DFT results

Q: What does rev-vdW-DF2 give for the band of the bend of OH bonded to Si (3 modes per cell) at the reacting site before the step O-H* + SiMe3(NMe2) → O-SiMe3* + HNMe2 on α-quartz SiO$_2$(0001) surface with 9.7 geminal silanols/nm² (1.4 nm² surface cell) (remark: such values missed their lab check in r2SCAN+rVV10)?
A: The harmonic vibrational frequency (intensity-weighted average) is 1038 cm⁻¹.